Task: estimate the r²SCAN+rVV10 result for GaMe3 adsorbed on bare tetragonal W2N(001), of the β-Mo2N type (not dissociated, surface concentration 0.68E14 cm-2) (remark: the surface is metastable, as it has a lower form; at best metastable, as a reacted form is lower in r2SCAN+rVV10).
Answer: shortest bond from adsorbate Ga to surface W 2.81 Å, shortest bond from adsorbate C to surface W 2.56 Å, shortest bond from adsorbate H to surface W 2.15 Å, shortest bond from adsorbate Ga to surface N 2.04 Å, largest change in Ga-C bond length on adsorption 0.094 Å and largest change in C-H bond length on adsorption 0.022 Å